DFT results

Within DFT (PBEsol), Sc solute at the bcc Mo Σ3 (110) twist boundary (1.19 solute atoms per nm²) (remark: the same calculation in r2SCAN missed its lab check; the solute's site lies off the boundary plane) is found to have an energy change on moving the solute from its most stable bulk Mo site to the most stable segregation site (negative if bound) of 0.15 eV.